Computed values

formula & space group & theory & result \\
\hline
Ta2ZrWC2 & P3m1 & GGA-PBEsol & elastic stiffness constant C$_{33}$ 476.1 GPa; elastic stiffness constant C$_{44}$ 97.33 GPa; unscreened plasma energy averaged over polarisation directions 1.887 eV; bare in-plane plasma frequency ω$_p$,ab 2.051 eV; Drude plasma frequency for light polarized along c 1.506 eV; bulk resistivity × MFP, directional mean 43.88 10⁻¹⁶ Ω m² \\
triclinic BiSb$_5$WO$_{12}$ & P1, #1 & GGA-PBEsol & incompressibility 39 GPa \\
tetragonal intermetallic ZrCuGa$_2$ & P4/nmm, #129 & HSE06 hybrid DFT & lowest zone-centre optic mode frequency (negative when imaginary) 65.45 1/cm \\
rhombohedral Ag$_2$PbSnCl$_6$ (silver lead tin chloride) & R3, #146 & HSE06 hybrid DFT & incompressibility 15 GPa \\